Calculated properties

## regular Si-Ge bond near the interface of SiO2 on Ge(001), 0.2 Å into the amorphous SiO2 from interface 2, total charge +1, reaction: Si-H-Ge → Si-Ge + H on a nearby anion
HSE06 results
remark: one path at one site in one model; an end point may not be fully relaxed; the path dips below its end; the products have a lower arrangement; not checked against measurements
energy of the final state relative to the initial state: 0.33 eV

## dangling bond on an As atom bonded to one Al, one Ga and one In, near the interface of Al2O3 with As-terminated In0.5Ga0.5As(001), 1.1 Å into the In0.5Ga0.5As from interface 1, the upper As-terminated (001) face of In0.5Ga0.5As against Al2O3, total charge 0, reaction: As-H + H2O → As-OH + H2
HISS results
remark: one path at one site in one model; an end point may not be fully relaxed; may include a change elsewhere in the stack; the path dips below its end; not checked against measurements
energy of the final state relative to the initial state: 1.31 eV